Computed values

monoclinic Rb2WOF6 (Cm, No. 8) was studied in BSE on r²SCAN, where its linear dichroism of the O K edge equals 7.60 Mb and its depth of the O K edge's first peak under the conduction band by the Bethe-Salpeter equation equals 5.7 eV.
orthorhombic Sn(PO4)F (Pnma, No. 62) was studied in BSE on r²SCAN, where its linear dichroism of the O K edge equals 2.17 Mb and its depth of the O K edge's first peak under the conduction band by the Bethe-Salpeter equation equals 1.5 eV.
Within BSE on r²SCAN, triclinic (NO)(PF6) (nitrosonium hexafluorophosphate) (P-1, No. 2) is found to have a linear dichroism of the O K edge of 15.58 Mb and a depth of the O K edge's first peak under the conduction band by the Bethe-Salpeter equation of 8.0 eV.
triclinic NbNOF6 (P-1, No. 2) was studied in BSE on r²SCAN, where its linear dichroism of the O K edge equals 15.14 Mb and its depth of the O K edge's first peak under the conduction band by the Bethe-Salpeter equation equals 7.4 eV.
Within BSE on r²SCAN, tetragonal RuOCl4 (I4, No. 79) is found to have a linear dichroism of the O K edge of 8.64 Mb and a depth of the O K edge's first peak under the conduction band by the Bethe-Salpeter equation of 2.4 eV.
Within BSE on r²SCAN, monoclinic Cu(CO)(HF)(BF4) (P21/m, No. 11) is found to have a linear dichroism of the O K edge of 10.95 Mb and a depth of the O K edge's first peak under the conduction band by the Bethe-Salpeter equation of 6.7 eV.
orthorhombic InVO4 (indium vanadate) (Cmcm, No. 63) was studied in BSE on r²SCAN, where its linear dichroism of the O K edge equals 3.25 Mb and its depth of the O K edge's first peak under the conduction band by the Bethe-Salpeter equation equals 2.7 eV.
trigonal Ca2(O2)Cl2 (P-3m1, No. 164) was studied in BSE on r²SCAN, where its linear dichroism of the O K edge equals 15.78 Mb and its depth of the O K edge's first peak under the conduction band by the Bethe-Salpeter equation equals 5.3 eV.
monoclinic (OF2)(CF4) (Cm, No. 8) was studied in BSE on r²SCAN, where its linear dichroism of the O K edge equals 24.32 Mb and its depth of the O K edge's first peak under the conduction band by the Bethe-Salpeter equation equals 9.2 eV.
Within BSE on r²SCAN, orthorhombic OF2 (oxygen difluoride) (Aea2, No. 41) is found to have a linear dichroism of the O K edge of 18.17 Mb and a depth of the O K edge's first peak under the conduction band by the Bethe-Salpeter equation of 8.6 eV.
hexagonal Li3(O2)F (P63/mmc, No. 194) was studied in BSE on r²SCAN, where its linear dichroism of the O K edge equals 17.10 Mb and its depth of the O K edge's first peak under the conduction band by the Bethe-Salpeter equation equals 6.6 eV.
Within BSE on r²SCAN, SbNOF6 (P-1) is found to have a linear dichroism of the O K edge of 15.13 Mb and a depth of the O K edge's first peak under the conduction band by the Bethe-Salpeter equation of 8.0 eV.
monoclinic NaCuO2 (sodium cuprate(III)) (C2/m, No. 12) was studied in BSE on r²SCAN, where its linear dichroism of the O K edge equals 5.09 Mb and its depth of the O K edge's first peak under the conduction band by the Bethe-Salpeter equation equals 1.7 eV.
orthorhombic Rb4Hf2(O2)F10 (Immm, No. 71) was studied in BSE on r²SCAN, where its linear dichroism of the O K edge equals 18.02 Mb and its depth of the O K edge's first peak under the conduction band by the Bethe-Salpeter equation equals 6.5 eV.
Within BSE on r²SCAN, trigonal RbHfNOF6 (P3m1, No. 156) is found to have a linear dichroism of the O K edge of 13.83 Mb and a depth of the O K edge's first peak under the conduction band by the Bethe-Salpeter equation of 7.0 eV.
Within BSE on r²SCAN, triclinic Ag2NOF7 (P1, No. 1) is found to have a linear dichroism of the O K edge of 14.69 Mb and a depth of the O K edge's first peak under the conduction band by the Bethe-Salpeter equation of 5.0 eV.
orthorhombic (OF2)(PF5) (Amm2, No. 38) was studied in BSE on r²SCAN, where its linear dichroism of the O K edge equals 24.08 Mb and its depth of the O K edge's first peak under the conduction band by the Bethe-Salpeter equation equals 9.5 eV.
Within BSE on r²SCAN, triclinic Ag3NOF10 (P1, No. 1) is found to have a linear dichroism of the O K edge of 14.44 Mb and a depth of the O K edge's first peak under the conduction band by the Bethe-Salpeter equation of 4.8 eV.
monoclinic Cu(CO)(N2)(BF4) (Cm, No. 8) was studied in BSE on r²SCAN, where its linear dichroism of the O K edge equals 11.29 Mb and its depth of the O K edge's first peak under the conduction band by the Bethe-Salpeter equation equals 6.4 eV.
orthorhombic Hf2(O2)F6 (Cmmm, No. 65) was studied in BSE on r²SCAN, where its linear dichroism of the O K edge equals 18.18 Mb and its depth of the O K edge's first peak under the conduction band by the Bethe-Salpeter equation equals 4.9 eV.